Calculations on HfTi3S4O4 (Cmmm) with PBE (remark: doubtful: the cell and its end members may not have kept one structure) yield an energy of mixing from HfTi3O8 and HfTi3S8 in the Cmmm structure of 136.5 meV/atom.